Calculated properties

With r2SCAN+SOC, we obtain for the (010) surface of Hf3Ti2In (Cmmm) (19.8 Å film) a density of states within about 0.2 eV of the Fermi energy of 1.379 states/eV per atom.

With PBEsol, we obtain for the barium silver bismuth sulfide BaAgBiS3 (P2_1/m, monoclinic) a compression modulus of 48 GPa.